Calculated properties

Within SevenNet-0 (machine-learned potential), BaSeAsPO8 (Cm) (remark: doubtful: the cell and its end members may not have kept one structure) is found to have an excess enthalpy over a mechanical mixture of C2/m BaSeP2O8 and C2/m BaSeAs2O8 of -17.57 meV atom⁻¹.